First-principles data

## Si–C acid hydrolysis by H3O⁺(aq) in SiC or SiCO modeled as a SiF3-CH2SiH3 cluster, associative pathway, 3 additional explicit waters, etchant concentration 1 mol/L
DLPNO-CCSD(T)/CBS//B3LYP-D4 plus ωB97M-V/SMD solvation results
remark: this method missed its lab check; the change with temperature is unreliable; probably too high, as the hydronium must stay beside the bond
log10 of the Eyring rate constant per bond (s⁻¹) at 80 °C and 1 M etchant: -17.9
log10 of the Eyring rate constant per bond (s⁻¹) at 160 °C and 1 M etchant: -14.2

## amorphous GaZnO_x (Ga/Zn = 1/5), Zn atom (neighbours O at 1.89 and 1.97 Å; H at 1.58 Å; nearest metal Zn at 3.16 Å; 1.58 Å from the defect) at an O vacancy holding one H (charge 0; as H on metal; the missing O was bonded to 1 Ga and 3 Zn; nearest metals Ga at 1.7 Å, Zn at 2.1 Å, Zn at 2.1 Å, Zn at 2.5 Å and Ga at 3.2 Å)
LAK on r2SCAN geometries results
remark: not checked against measurements; a learned potential made the glass; the isotropic part lacks core polarization; this form is never the stable one in HSE06
⁶⁷Zn Fermi contact coupling constant: -17.8 MHz
⁶⁷Zn hyperfine tensor eigenvalue closest to zero: -11.1 MHz
⁶⁷Zn hyperfine coupling Ayy (intermediate-magnitude principal value): -20.5 MHz
largest-magnitude principal value of the ⁶⁷Zn hyperfine tensor: -21.9 MHz

## Ru(CH2C(CH)CH2)(C6H6) adsorbed on Ru(0001) precovered with 12.6 O per nm², 1.59 nm² surface supercell
rev-vdW-DF2 results
remark: this method missed its lab check on clean surfaces
formation energy referenced to solid Ru and gas-phase CH4 and H2: 11.48 eV
change in adsorbate binding energy from the clean surface (positive = weakened, negative = strengthened): 2.94 eV

## low-density amorphous InGaZnO4 (5.53 g/cm³), O atom (bonded to 1 In, 1 Ga and 1 Zn; 2.66 Å from the defect) at an O vacancy (charge +2; the missing O was bonded to 2 Ga and 1 Zn; nearest metals Ga at 1.8 Å, Zn at 2.0 Å, Ga at 2.1 Å, Ga at 3.3 Å and Ga at 3.7 Å)
r²SCAN results
remark: not checked against measurements; a learned potential made the glass; without the cell's charged background, about 0.2 eV higher per unit of positive charge; with the core hole its sign may differ
initial-state O 1s core-level binding energy shift relative to the O average in the defect-free film: 0.07 eV
O 1s binding energy shift in the initial-state approximation, relative to the same atom without the defect: 0.61 eV

## amorphous InZnO_x (In/Zn = 1/3), O atom (bonded to 4 Zn at 1.87 to 2.40 Å), melt-quench model no. 2, without defects
LAK on r2SCAN geometries results
remark: such values missed their lab check; a learned potential made the glass
C_Q(¹⁷O): 1.65 MHz

## amorphous Al2O3 surface bearing 7.2 OH groups per nm², reaction O-H* + MoO2Cl2 → O-MoO2Cl* + HCl at a full inhibitor layer of pivalic acid (bound by tBuCOOH + OH* → C5H9O2* + H2O; 3.6 per nm²), less one molecule per cell,, at a gas pressure of 10 Pa, in a 1.11 nm² simulation cell
transition-state theory on ωB97M-V//r2SCAN+rVV10 results
remark: not checked against measurements; from a constrained structure, not a true saddle; one patch of a glass that a learned potential made; the slab has a lower form; the true top may be higher; with estimated vibrations
log10 of net reaction events per site per second at 250 °C, disregarding competing reactions: -1.6
log10 of net reaction events per site per second at 400 °C, disregarding competing reactions: -1.3
log10 of net reaction events per site per second at 550 °C, disregarding competing reactions: -1.1

## gas-phase reaction [BMe2(NEtMe)]2 → 2 BMe2(NEtMe)
ωB97M(2)//PBE0-D3(BJ) results
remark: not checked against measurements
dissociation enthalpy at 298 K: 41.3 kJ/mol

## RhAl(110) slab with Al/Rh termination and an OH adsorbate layer, 1.01 nm² surface supercell
rev-vdW-DF2 results
remark: not checked against measurements
ΔEf per adsorbate at 1.0 nm^-2 vs. H2O(g) and H2(g), mean: -0.68 eV
ΔEf per adsorbate at 4.0 nm^-2 vs. H2O(g) and H2(g), mean: -0.77 eV

## Al at the Σ9 symmetric tilt grain boundary with [1-10] tilt axis and (114) habit plane in fcc Ir, solute swapped for an Ir atom 1.7 Å from the plane of the boundary, one per 1.25 nm² of boundary area
r²SCAN results
remark: this method missed its lab check
solute segregation energy, referenced to a substitutional site in bulk Ir (negative values favour segregation): -0.07 eV

## diamond cubic Si (Fd-3m), interstitial Cd, net spin 1 μB at charge +1 and 0 μB at charge 0, in a metastable form at charge +1
r2SCAN + one-dimensional multiphonon theory with HSE06 coupling results
remark: one charge is never the lowest (negative U); one vibration describes it poorly; one charge would lose its carrier to a band; such values missed their lab check badly, and real capture can be far faster
direct multiphonon hole capture cross-section at 300 K, charge state 0: 9.4e-21 cm²

## In-Ga-Zn oxide (amorphous, 1:1:4 metal atomic ratio), O atom (neighbours Ga at 1.89 Å (which has 4 O), Zn at 2.03 Å (4 O), Ga at 2.15 Å (5 O), In at 2.17 Å (5 O)), melt-quench model no. 3, without defects
r2SCAN ΔSCF results
remark: not checked against measurements; a learned potential made the glass
O 1s chemical shift in binding energy, referenced to the average of all O sites in the defect-free film: 0.18 eV

## In-Ga-Zn oxide (amorphous, 1:3:2 metal atomic ratio), Zn atom (bonded to 4 O; 3.99 Å from the defect) at interstitial H (charge -1; as a hydroxyl; nearest metals Ga at 2.4 Å, Ga at 2.5 Å, Zn at 2.6 Å, Zn at 2.7 Å and In at 2.8 Å)
LAK on r2SCAN geometries results
remark: such values missed their lab check; a learned potential made the glass; metals trap two of the electrons, and in HSE06 such forms are almost never as stable as charge +1
electric quadrupole interaction constant C_Q(⁶⁷Zn): 24.1 MHz